One impact of a neutral 50 eV Ar atom on H/Si(111) at 1 ML on top Si sites with 5.2 H atoms per nm² swapped for F (impinging along the normal, aimed 0.1 Å from the highest Si, with the line 0.10 Å from an H atom 1.5 Å over the top and 0.10 Å from an Si atom in the top level, surface at 0 K) was studied in r2SCAN molecular dynamics (remark: one trajectory, not a mean), where its largest depth attained by Ar along the inward normal from the uppermost host atom (negative above it) equals 1.41 Å, its minimum projectile–H distance along the trajectory equals 1.12 Å, its minimum projectile–Si distance along the trajectory equals 1.62 Å, its max. recoil energy (target Si atoms) equals 21.96 eV, its max. recoil energy (target F atoms) equals 0.16 eV and its max. recoil energy (target H atoms) equals 13.86 eV.